First-principles data

| Crystal | Symmetry | System | Functional | Result |
|---|---|---|---|---|
| BrPSbTl | R3m, no. 160 | (11$\bar{2}$0) slab, 4.0 Å thick film | DFT-PBEsol | ⟨d$_{NN}$⟩ 2.692 Å; film thickness measured between the outermost atomic centers 2.373 Å; minimum atomic pair distance r$_{min}$ 2.441 Å |
| MoW$_2$ | P$\bar{3}$m1, no. 164 | (10$\bar{1}$0) slab, 11.6 Å thick film | DFT-PBEsol | ⟨d$_{NN}$⟩ 2.622 Å; film thickness measured between the outermost atomic centers 9.938 Å; minimum atomic pair distance r$_{min}$ 2.537 Å |
| BiK$_2$SbTe$_4$ | C2/m, no. 12 | (010) slab, 8.9 Å thick film | DFT-PBEsol | ⟨d$_{NN}$⟩ 3.017 Å; film thickness measured between the outermost atomic centers 7.061 Å; minimum atomic pair distance r$_{min}$ 2.812 Å |
| AlCu | R$\bar{3}$m, no. 166 | (11$\bar{2}$0) slab, 8.2 Å thick film | DFT-PBEsol | ⟨d$_{NN}$⟩ 2.537 Å; film thickness measured between the outermost atomic centers 7.037 Å; minimum atomic pair distance r$_{min}$ 2.446 Å |
| CrB-type BNi | - | (001) slab, 10.4 Å thick film | DFT-PBEsol | ⟨d$_{NN}$⟩ 1.929 Å; film thickness measured between the outermost atomic centers 8.827 Å; minimum atomic pair distance r$_{min}$ 1.787 Å |
| HfSiV | P4/nmm, no. 129 | (100) slab, 7.2 Å thick film | DFT-r2SCAN | ⟨d$_{NN}$⟩ 2.556 Å; film thickness measured between the outermost atomic centers 5.571 Å; minimum atomic pair distance r$_{min}$ 2.498 Å |
| Cu3In2AlO6 | C2/m | (100) surface, 14.1 Å film | DFT-PBEsol | ⟨d$_{NN}$⟩ 1.870 Å; film thickness measured between the outermost atomic centers 13.48 Å; minimum atomic pair distance r$_{min}$ 1.784 Å |
| AlS$_2$Se$_2$V | Pm, no. 6 | sheet, 1L | PBE+D3(BJ) | ⟨d$_{NN}$⟩ 2.380 Å; z$_{max}$ − z$_{min}$ of the atomic positions 2.922 Å; cell parameter a 3.293 Å; lattice parameter b 6.009 Å |
| LiAlS2 | R3m | (11-20) surface, 7.6 Å film | DFT-PBE | ⟨d$_{NN}$⟩ 2.231 Å; film thickness measured between the outermost atomic centers 6.594 Å; minimum atomic pair distance r$_{min}$ 2.116 Å |
| Ni$_5$Pd | - | (100) film, ~8 Å thick ({110} of the parent cubic lattice), outermost Ni replaced by Mn | DFT-PBEsol | ⟨d$_{NN}$⟩ 2.446 Å; z$_{max}$ − z$_{min}$ of the atomic positions 6.376 Å; nearest-neighbour separation between a substitutional atom and the host film 2.418 Å |
| ordered K$_{0.8}$Na$_{0.2}$Cl | Immm, no. 71 | (010) slab, 12.3 Å thick film | DFT-PBEsol | ⟨d$_{NN}$⟩ 3.003 Å; film thickness measured between the outermost atomic centers 9.418 Å; minimum atomic pair distance r$_{min}$ 2.840 Å |
| ordered In$_{0.6}$Ga$_{0.4}$P$_{0.6}$As$_{0.4}$ | R3m, no. 160 | (11$\bar{2}$0) slab, 8.2 Å thick film | DFT-PBEsol | ⟨d$_{NN}$⟩ 2.441 Å; film thickness measured between the outermost atomic centers 7.189 Å; minimum atomic pair distance r$_{min}$ 2.318 Å |
| 3R-NbS$_2$ | - | sheet, number of layers: 5 | PBE+D3(BJ) | ⟨d$_{NN}$⟩ 2.466 Å; z$_{max}$ − z$_{min}$ of the atomic positions 26.84 Å; average interlayer spacing 5.923 Å |
| TiSi2 | - | (001) film, about 8 Å thick, with Ta for the outermost Ti | DFT (LDA) | ⟨d$_{NN}$⟩ 2.533 Å; z$_{max}$ − z$_{min}$ of the atomic positions 6.545 Å; nearest-neighbour separation between a substitutional atom and the host film 2.516 Å |
| AuGaLi$_4$Mg$_2$ | R3m, no. 160 | (11$\bar{2}$0) slab, 4.6 Å thick film | DFT-PBE | ⟨d$_{NN}$⟩ 2.715 Å; film thickness measured between the outermost atomic centers 2.937 Å; minimum atomic pair distance r$_{min}$ 2.592 Å |
| Hf2CN | P-3m1 | (10-10) surface, 8.2 Å film | DFT-PBEsol | ⟨d$_{NN}$⟩ 2.215 Å; film thickness measured between the outermost atomic centers 6.878 Å; minimum atomic pair distance r$_{min}$ 2.168 Å |
| VPt3 | Pm-3m | (111) surface, 4.5 Å film | DFT-PBEsol | ⟨d$_{NN}$⟩ 2.524 Å; film thickness measured between the outermost atomic centers 2.323 Å; minimum atomic pair distance r$_{min}$ 2.524 Å |
| CoPd | Fd$\bar{3}$m, no. 227 | (001) slab, 3.8 Å thick film | DFT-PBE | ⟨d$_{NN}$⟩ 2.444 Å; film thickness measured between the outermost atomic centers 2.014 Å; minimum atomic pair distance r$_{min}$ 2.320 Å |
| O$_4$TaV | Cmmm, no. 65 | (010) slab, 10.0 Å thick film | DFT-PBEsol | ⟨d$_{NN}$⟩ 1.937 Å; film thickness measured between the outermost atomic centers 9.222 Å; minimum atomic pair distance r$_{min}$ 1.854 Å |
| Mn$_2$SbTe$_5$V | P3m1, no. 156 | sheet, 1L | PBE+D3(BJ) | ⟨d$_{NN}$⟩ 2.821 Å; z$_{max}$ − z$_{min}$ of the atomic positions 13.54 Å; cell parameter a 4.014 Å |
| B4 MgSe | - | (11$\bar{2}$0) slab, 4.2 Å thick film | DFT-PBEsol | ⟨d$_{NN}$⟩ 2.504 Å; film thickness measured between the outermost atomic centers 2.451 Å; minimum atomic pair distance r$_{min}$ 2.504 Å |
| PbSe | - | (110) film, thickness of about 15 Å, with substitution of the outermost Pb by Cd | DFT (LDA) | ⟨d$_{NN}$⟩ 2.853 Å; z$_{max}$ − z$_{min}$ of the atomic positions 12.86 Å; nearest-neighbour separation between a substitutional atom and the host film 2.617 Å |
| ordered In$_{0.5}$Al$_{0.5}$P$_{0.5}$As$_{0.5}$ | P3m1, no. 156 | (11$\bar{2}$0) slab, 10.3 Å thick film | DFT-PBE | ⟨d$_{NN}$⟩ 2.456 Å; film thickness measured between the outermost atomic centers 9.134 Å; minimum atomic pair distance r$_{min}$ 2.322 Å |
| alpha-Fe | - | (001) slab, 9.8 Å thick film | DFT-PBEsol | ⟨d$_{NN}$⟩ 2.416 Å; minimum atomic pair distance r$_{min}$ 2.412 Å |
| MnP-type SV | - | (001) slab, 11.4 Å thick film | DFT-PBEsol | ⟨d$_{NN}$⟩ 2.271 Å; film thickness measured between the outermost atomic centers 10.24 Å; minimum atomic pair distance r$_{min}$ 2.188 Å |
| face-centered cubic Pd | - | (111) slab, 17.9 Å thick film | DFT-PBEsol | ⟨d$_{NN}$⟩ 2.741 Å; film thickness measured between the outermost atomic centers 15.68 Å; minimum atomic pair distance r$_{min}$ 2.739 Å |
| BiP | R3m | (11-20) surface, 10.2 Å film | DFT-PBEsol | ⟨d$_{NN}$⟩ 2.631 Å; film thickness measured between the outermost atomic centers 7.859 Å; minimum atomic pair distance r$_{min}$ 2.538 Å |
| As$_2$BaMnNb | I$\bar{4}$m2, no. 119 | (100) slab, 8.0 Å thick film | DFT-PBEsol | ⟨d$_{NN}$⟩ 2.651 Å; film thickness measured between the outermost atomic centers 6.128 Å; minimum atomic pair distance r$_{min}$ 2.389 Å |
| Si$_6$Ta$_2$V | C222, no. 21 | (001) slab, 19.6 Å thick film | DFT-PBE | ⟨d$_{NN}$⟩ 2.543 Å; film thickness measured between the outermost atomic centers 17.49 Å; minimum atomic pair distance r$_{min}$ 2.507 Å |
| ordered In$_{0.5}$Ga$_{0.5}$P$_{0.5}$Sb$_{0.5}$ | R3m, no. 160 | (11$\bar{2}$0) slab, 6.3 Å thick film | DFT-PBEsol | ⟨d$_{NN}$⟩ 2.502 Å; film thickness measured between the outermost atomic centers 5.170 Å; minimum atomic pair distance r$_{min}$ 2.370 Å |
| ordered Mg$_{0.25}$Cd$_{0.5}$Zn$_{0.25}$Te | Cm, no. 8 | (010) slab, 11.5 Å thick film | DFT-PBE | ⟨d$_{NN}$⟩ 2.736 Å; film thickness measured between the outermost atomic centers 9.793 Å; minimum atomic pair distance r$_{min}$ 2.619 Å |
| rock-salt VC | Fm-3m | (001) surface, 10.3 Å film | DFT-PBEsol | ⟨d$_{NN}$⟩ 2.002 Å; film thickness measured between the outermost atomic centers 8.349 Å; minimum atomic pair distance r$_{min}$ 1.927 Å |